Compound, Case, Theory, Remark, Quadrupole coupling C_Q of ⁷¹Ga [MHz]
amorphous In-Ga oxide (In:Ga = 1:2), "Ga atom (bonded to 4 O; 3.38 Å from the defect) at an O vacancy (charge 0; the missing O was bonded to 3 Ga; nearest metals Ga at 1.5 Å, Ga at 1.5 Å, Ga at 2.4 Å, Ga at 3.0 Å and Ga at 3.0 Å)", LAK on r²SCAN geometries, such values missed their lab check; a learned potential made the glass, -24.7